Within LDA (VWN), L11 CuPt (+1.5% (11$\bar{2}$0) biaxial strain) is found to have a DOS within ~0.2 eV of E$_{F}$ of 0.438 states/eV per atom and an average Fermi velocity of 7.322 10⁵ m/s.